First-principles data

1. wurtzite GaN alloyed with Y at 33.3% of the cation sites, (0001) film, -2% epitaxial strain, one Ga32Y16N48 SQS supercell, single-domain state: PBEsol (remark: not checked against measurements) elastic constant C11 228 GPa, elastic constant C12 127 GPa, elastic constant C13 120 GPa, elastic constant C33 232 GPa, elastic constant C44 46 GPa
2. CH2N(a) → CH2(a) + N(a) on the Ru(10-11) facet: harmonic transition-state theory on optB88-vdW//rev-vdW-DF2 (remark: the same calculation in rev-vdW-DF2 missed its lab check on barriers) log10 of the forward rate constant in s⁻¹ (200 °C) 1.3, log10 of the forward rate constant in s⁻¹ (300 °C) 3.4, log10 of the forward rate constant in s⁻¹ (400 °C) 4.9, log10 of the backward rate constant in s⁻¹ (300 °C, per site at unit coverages) -1.5
3. gas-phase ligand exchange Ru(C2H5)Cp(CO)2 + SiCl4 → RuCpCl(CO)2 + SiCl3CH2CH3: ωB97M-V//ωB97X-D3(BJ) (remark: not checked against measurements; part of the path wasn't followed, so the barrier may be higher) activation enthalpy at 298 K (from separated reactants, singlet path) 135.7 kJ/mol
4. a-HfAl2O5, reaction Hf-O + H2O → Hf-OH + H-O of one molecule with one Hf-O bond, a single bond of length 2.07 Å selected for low TS energy, target Hf bound to 7 O, departing O bound to 2 Al plus 1 Hf at 103° and 104° from the bond: transition-state theory on r2SCAN+rVV10 (remark: not checked against measurements; a learned potential made the glass; other bonds change too; may be several orders of magnitude too high; the search is unsure in glasses with a metal; the attacked bond doesn't fully break; includes a lasting rearrangement of the glass; no tunnelling or back reaction) log10 of the rate per bond in s⁻¹ (in equilibrium with the gas at 1 bar, 25 °C) 5.2
5. low-density amorphous InGaZnO4 (5.24 g/cm³), Zn atom (neighbours O at 1.94, 1.95, 1.98 and 2.17 Å; nearest metal In at 3.10 Å; 2.6 Å from the defect) at interstitial H (charge +1; as a hydroxyl; nearest metals Ga at 2.5 Å, Ga at 2.6 Å, Zn at 2.6 Å, In at 2.7 Å and Ga at 2.9 Å): r2SCAN (remark: such values missed their lab check; a learned potential made the glass) quadrupole coupling C_Q of ⁶⁷Zn 19.9 MHz, field-gradient asymmetry η 0.44
6. the reaction CH3C(CH)(CH3)NH2* → CH3C(C)(CH3)NH2* + H* on Ir(111): harmonic transition-state theory on rev-vdW-DF2 (remark: this method missed its lab check on barriers) log10 of the forward rate constant in s⁻¹ (200 °C) 9.4, log10 of the forward rate constant in s⁻¹ (300 °C) 10.1, log10 of the forward rate constant in s⁻¹ (400 °C) 10.6, log10 of the backward rate constant in s⁻¹ (300 °C, per site at unit coverages) 7.5
7. Gd/Nb co-doped tetragonal HfO2 (P42/nmc) with 12.5% Gd and 12.5% Nb on the cation sites, zero pressure, one Hf24Gd4Nb4O64 SQS: r2SCAN+rVV10 (remark: this method missed its lab check; the tetragonal cell is distorted, and is tetragonal only on average) mean static permittivity (at fixed strain) 37.5, lowest principal static permittivity (at fixed strain) 22.1, middle principal static permittivity (at fixed strain) 40.8, highest principal static permittivity (at fixed strain) 49.5
8. HfO2(-111) (monoclinic phase, bare surface), etch step CF3I(g) → CF3 (on 1 Hf and 1 O) + I (on 2 Hf) (CF3I breaking its C-I bond), 1.31 nm² supercell: r2SCAN+rVV10 Bader charge of the reacting Hf atom at the transition state 2.68 e, Bader charge of the reacting O atom at the transition state -1.14 e, Bader charge of the reacting C atom at the transition state 2.13 e, Bader charge of the reacting I atom at the transition state -0.33 e
9. zinc-blende InAs [F-43m], Mg-on-In substitution, charge state -1, free-carrier scattering neglected, defect concentration 1 × 10²⁰ cm⁻³: HSE06 (partly with r2SCAN force constants) + T-matrix and Boltzmann transport (remark: the same calculation in r2SCAN missed its lab check on dopants that give free carriers; the defect's scattering is probably a little low; the change in the bonds probably reaches beyond the atoms calculated) mean phonon-defect scattering rate (0.5 THz) 0.057 ns⁻¹, mean phonon-defect scattering rate (1 THz) 1.3 ns⁻¹, mean phonon-defect scattering rate (1.5 THz) 14 ns⁻¹, mean phonon-defect scattering rate (2 THz) 46 ns⁻¹
10. amorphous Al2O3 with 7.2 OH per nm², bis(ethylbenzene)molybdenum adsorbed on a full inhibitor layer of ethanol (bound by EtOH + OH* → C2H5O* + H2O; 5.4 per nm²), 1.11 nm² cell, gas at 10 Pa: transition-state theory on optB88-vdW//r2SCAN+rVV10 (remark: not checked against measurements; crowded by its periodic images; one patch of a glass that a learned potential made; the slab has a lower form; with estimated vibrations) log10 of the equilibrium fractional coverage by the intact molecule, ignoring reactions (250 °C) -5.9
11. an isolated pair of neutral Al and Pb atoms, lowest electronic state found, relative to the separate atoms: scalar-relativistic ωB97M-V (remark: not checked against measurements) interaction energy (0.6 Å apart) 892.9 eV, interaction energy (0.7 Å apart) 539.8 eV, interaction energy (0.8 Å apart) 339.0 eV, interaction energy (0.9 Å apart) 213.3 eV
12. gaseous OsOCl3, name: trichlorooxoosmium: ωB97X-D3(BJ) Hirshfeld charge on the Os atom 0.53 e, Hirshfeld charge on the O atom -0.19 e, least positive Hirshfeld charge on one Cl atom -0.13 e, most positive Hirshfeld charge on one Cl atom -0.11 e, Hirshfeld spin population on the Os atom 0.64, Hirshfeld spin population on the O atom 0.14
13. amorphous indium-gallium oxide (1:1 In:Ga), Ga atom (bonded to 4 O; 2.72 Å from the defect) at an O vacancy (charge 0; the missing O was bonded to 1 In and 2 Ga; nearest metals Ga at 1.6 Å, In at 1.6 Å, Ga at 2.7 Å, Ga at 3.0 Å and In at 3.2 Å): LAK on r2SCAN geometries (remark: such values missed their lab check; a learned potential made the glass) quadrupole coupling C_Q of ⁷¹Ga -27.2 MHz
14. reaction MoHCp2* → MoH(Cp)* + (Cp)* on Mo/N-terminated β-Mo2N(001): rev-vdW-DF2 (remark: this method missed its lab check; no saddle, as the path falls straight to the products) energy of the proposed path's top above the adsorbed reactant 0.00 eV
15. Heusler AlHfNi2 [Fm-3m]: RPBE + Boltzmann transport with electron-phonon scattering (remark: the same calculation in r2SCAN missed its lab check on Hall coefficients for a constant mean free path; may not be converged) ordinary weak-field Hall coefficient at 295 K (negative if electron-like) -0.202 ×10⁻¹⁰ m³/C, phonon-limited Hall mobility at 295 K 0.56 cm²/(V s)
16. Al0.83Sc0.17N:La (12.5 cat%), layered hexagonal structure with the layers fixed flat, zero pressure, one Al34Sc8La6N48 SQS: r2SCAN+rVV10 effective coordination number of N 4.0, mean bond length of N 2.002 Å
17. OH-terminated amorphous SiO2 (4.1 OH nm⁻²), reaction [C2H3O2]* + Ru(dmpd)2 → dmpd* + [C2H3O2]Ru(dmpd) (Ru(dmpd)2 = bis(2,4-dimethylpentadienyl)ruthenium) at a full inhibitor layer of acetic acid (bound by AcOH + OH* → C2H3O2* + H2O; 3.4 per nm²), surface cell area 1.45 nm²: rev-vdW-DF2//r2SCAN+rVV10 (remark: not checked against measurements; a higher saddle may lie on the way; from a constrained structure, not a true saddle; one patch of a glass that a learned potential made; the slab has a lower form) transition-state energy (relative to the separated reactants) 2.97 eV, activation barrier (from the adsorbed state) 3.65 eV
18. gas-phase reaction Pd(Me-amd)2 + H2O → Pd(OH)(Me-amd) + HMe-amd, Me-amd: N,N'-dimethylacetamidinato: CCSD(T)//PBE0-D3(BJ) (remark: not checked against measurements; the saddle lies below the separated products; the barrier from the reactants' complex may be much higher) activation enthalpy at 298 K (one step, from separated reactants) 42.8 kJ/mol
19. interstitial H in non-crystalline In-Ga oxide of metal ratio In:Ga = 1:2, number of atoms: 180, sample index: 6: HISS + transition-state theory with r2SCAN prefactors (remark: a learned potential made the glass; the activation energy is too high, to judge by measurements) log10 of the defect's diffusivity in cm²/s (at 100 °C, Fermi level at the conduction band minimum, with trapping at charge -1) -18.2, log10 of the defect's diffusivity in cm²/s (at 200 °C, Fermi level at the conduction band minimum, with trapping at charge -1) -14.7, log10 of the defect's diffusivity in cm²/s (at 300 °C, Fermi level at the conduction band minimum, with trapping at charge -1) -12.4, log10 of the defect's diffusivity in cm²/s (at 400 °C, Fermi level at the conduction band minimum, with trapping at charge -1) -10.8
20. BaCuSn2 [Cmcm], r2SCAN structure, axes c < a < b: PBEsol + Boltzmann transport with a constant mean free path (remark: the same calculation in r2SCAN missed its lab check; so anisotropic that a polycrystal's value can lie far from the mean) ordinary weak-field Hall coefficient at 295 K (negative if electron-like) (field along a) 3.03 ×10⁻¹⁰ m³/C, ordinary weak-field Hall coefficient at 295 K (negative if electron-like) (field along b) 0.816 ×10⁻¹⁰ m³/C, ordinary weak-field Hall coefficient at 295 K (negative if electron-like) (field along c) -4.79 ×10⁻¹⁰ m³/C, ordinary weak-field Hall coefficient at 295 K (negative if electron-like) (averaged over directions) -0.315 ×10⁻¹⁰ m³/C
21. aqueous cleavage of the Si-O bond of SiH2(SiH3)-OH (a cluster model of silicon) by HF with H3O⁺, microsolvated by 3 additional H2O, c(preassociated etchant) = 1 mol/L, associative path: ωB97M-V/SMD//B3LYP-D4 (remark: this method missed its lab check; the change with temperature is unreliable) Gibbs energy barrier at 80 °C (largest rise from the reactants or any minimum reached first) 55.5 kJ/mol, log10 of the Eyring rate per bond in s⁻¹ (80 °C, 1 mol/L of preassociated etchant) 4.7
22. amorphous In-Ga-Zn oxide (In:Ga:Zn = 3:1:1), In atom (bonded to 5 O at 2.06 to 2.35 Å), defect-free, quenched sample 4: LAK on r2SCAN geometries (remark: such values missed their lab check, which had only other elements; a learned potential made the glass) quadrupole coupling C_Q of ¹¹⁵In -283 MHz
23. silylation channel of the gas-phase WCl5 + Si2H6 reaction leading to W(SiH3)Cl4 + SiH3Cl: PW6B95-D3(BJ)//ωB97X-D3(BJ) (remark: not checked against measurements; strong spin-orbit coupling is left out) activation enthalpy at 298 K (from separated reactants, doublet path) 92.2 kJ/mol
24. β-Ga2O3 [C2/m], Er on Ga's site, octahedral Ga site, neutral: HSE06 (partly with r2SCAN force constants) + T-matrix (remark: not checked against measurements) resonant phonon-scattering frequency 2.1 THz